{"compound": "O vacancy with added 2 H near the interface of SiO2 on Si(001) (model 3)", "system": "in the silicon, 0.3 Å away from interface 1", "method": "DFT-HSE06", "remark": "one site in one model", "net spin moment (charge state 0) [μB]": 0.00}
{"compound": "N3≡Si• + OH near the polar-face Si3N4/Al0.25Ga0.75N interface", "system": "amorphous Si3N4 on Al0.25Ga0.75N(000-1) (N face), interface no. 2, 1.0 Å from the interface into the Si3N4", "method": "DFT-HSE06", "remark": "one site in one model", "net spin moment (charge state 0) [μB]": 0.00}
{"compound": "near-interfacial N_i defect in a SiO2/Si3N4 stack", "system": "1.1 Å past interface 2 into the amorphous SiO2, for q = +1 bound to 1 N + 1 Si, for q = -3 bound to 3 Si", "method": "DFT-HSE06", "remark": "one site in one model", "net spin moment (charge state 0) [μB]": 1, "length of the N atom's shortest bond, to O (charge state 0) [Å]": 1.306, "intrinsic atomic orbital (IAO) charge of the N atom (charge state 0) [e]": -0.31, "largest Hirshfeld spin of one atom, on N (charge state 0) [μB]": 0.55}
{"compound": "N vacancy with 2 H atoms added near the interface between Si3N4 and the polar faces of GaN", "system": "amorphous Si3N4 on GaN(0001) (Ga face), interface no. 1, 1.5 Å from the interface into the Si3N4", "method": "DFT-HSE06", "remark": "one site in one model", "net spin moment (charge state +1) [μB]": 0.00}
{"compound": "oxygen vacancy with incorporated hydrogen near the interface between amorphous HfO2 and the amorphous InGaZnO4 beneath it", "system": "6.3 Å into the a-InGaZnO4 from interface 1", "method": "DFT-HSE06", "remark": "one site in one model; the passivant doesn't stay bonded at the defect; its depth differs with its charge", "net spin moment (charge state +3) [μB]": 0.00, "length of the H atom's shortest bond, to O (charge state +3) [Å]": 0.976, "intrinsic atomic orbital (IAO) charge of the H atom (charge state +3) [e]": 0.38}
{"compound": "interstitial O near the interface of Al2SiO5 on GaN(0001)", "system": "1.3 Å into the amorphous Al2SiO5 from interface 2, the N face, (000-1), of GaN against Al2SiO5, bonded to 2 Al + 1 Si at charge +2, bonded to 3 Al at charge -2", "method": "DFT-HSE06", "remark": "one site in one model; the defect moves or rebonds away from this site", "net spin moment (charge state +1) [μB]": 1, "length of the O atom's shortest bond, to Si (charge state +1) [Å]": 1.606, "intrinsic atomic orbital (IAO) charge of the O atom (charge state +1) [e]": -0.89, "largest Hirshfeld spin of one atom, on N (charge state +1) [μB]": 0.33}
{"compound": "interstitial H near the SiO2/GaN(1-100) interface", "system": "5.3 Å into GaN from interface 1, charge +1 configuration bonded to 1 N, charge -1 configuration bonded to 3 Ga", "method": "DFT-HSE06", "remark": "one site in one model; its depth differs with its charge", "net spin moment (charge state +1) [μB]": 0.00, "length of the H atom's shortest bond, to N (charge state +1) [Å]": 1.006, "intrinsic atomic orbital (IAO) charge of the H atom (charge state +1) [e]": 0.24}
{"compound": "N on Si's site with added H near the interface of SiO2 on Si0.75Ge0.25(001) strained to Si", "system": "2.4 Å from interface 1 on the Si0.75Ge0.25 side", "method": "DFT-HSE06", "remark": "one site in one model", "net spin moment (charge state -1) [μB]": 1, "largest Hirshfeld spin of one atom, on Si (charge state -1) [μB]": 0.28}
{"compound": "V_O–2F complex near the SiO2/4H-SiC(11-20) interface", "system": "0.6 Å into the a-SiO2 from interface 1", "method": "DFT-HSE06", "remark": "one site in one model", "net spin moment (charge state 0) [μB]": 0.00}
{"compound": "gallium substituting for hafnium near the interface of amorphous HfO2 on amorphous In3GaZn2O8", "system": "within a-In3GaZn2O8, 0.1 Å beyond interface 1, first shell of 6 O", "method": "DFT-HSE06", "remark": "one site in one model", "net spin moment (charge state +1) [μB]": 0.00, "length of the Ga atom's shortest bond, to O (charge state +1) [Å]": 1.885, "intrinsic atomic orbital (IAO) charge of the Ga atom (charge state +1) [e]": 1.03}
{"compound": "missing W atom near the interface between an amorphous HfO2 overlayer and monolayer WS2", "system": "in monolayer WS2, 3.1 Å from interface 2, coordinated by 6 S", "method": "HSE06+D3(BJ)", "remark": "one site in one model; the carrier is trapped on other atoms nearby", "net spin moment (charge state -2) [μB]": 2, "shortest distance across the vacancy, S-S (charge state -2) [Å]": 3.06, "largest Hirshfeld spin of one atom, on W (charge state -2) [μB]": 0.28}
{"compound": "interstitial O near the interfaces of Hf0.5Zr0.5O2 over SiO2 on Si(001)", "system": "2.6 Å into the amorphous SiO2 from interface 4, the lower (001) face of Si against SiO2, bonded to 1 O + 1 Si at charge 0", "method": "DFT-HSE06", "remark": "one site in one model", "net spin moment (charge state 0) [μB]": 0.00, "length of the O atom's shortest bond, to O (charge state 0) [Å]": 1.429, "intrinsic atomic orbital (IAO) charge of the O atom (charge state 0) [e]": -0.47}
{"compound": "interstitial C near the interface of amorphous HfO2 on amorphous InGaZn4O7", "system": "1.1 Å into the amorphous InGaZn4O7 from interface 2, bonded to 3 O at charge +4, bonded to 1 In + 2 O at charge 0", "method": "DFT-HSE06", "remark": "one site in one model; its depth differs with its charge", "net spin moment (charge state +3) [μB]": 1, "length of the C atom's shortest bond, to O (charge state +3) [Å]": 1.308, "intrinsic atomic orbital (IAO) charge of the C atom (charge state +3) [e]": 0.46, "largest Hirshfeld spin of one atom, on C (charge state +3) [μB]": 0.50}
{"compound": "near-interface V_Ga for SiO2 on polar-face Al0.25Ga0.75N", "system": "0.8 Å into the Al0.25Ga0.75N from interface 1, the metal face, (0001), of Al0.25Ga0.75N against SiO2, at a site bonded to 3 N + 1 O", "method": "DFT-HSE06", "remark": "one site in one model", "net spin moment (charge state -3) [μB]": 0.00, "shortest distance across the vacancy, O-N (charge state -3) [Å]": 2.74}
{"compound": "an O vacancy with added N near the interface of amorphous HfO2 on amorphous In2O3", "system": "2.0 Å into the amorphous HfO2 from interface 1", "method": "DFT-HSE06", "remark": "one site in one model", "net spin moment (charge state -1) [μB]": 0.00, "length of the N atom's shortest bond, to Hf (charge state -1) [Å]": 2.083, "intrinsic atomic orbital (IAO) charge of the N atom (charge state -1) [e]": -0.96}
{"compound": "Si-site vacancy in the interface region of Al2O3 on a 4H-SiC(0001) substrate", "system": "4H-SiC(000-1)/Al2O3, C face, interface 2, 1.4 Å inside the SiC, site coordination 4 C", "method": "DFT-HSE06", "remark": "one site in one model; the defect moves or rebonds away from this site", "net spin moment (charge state 0) [μB]": 0.00, "shortest distance across the vacancy, C-C (charge state 0) [Å]": 1.57}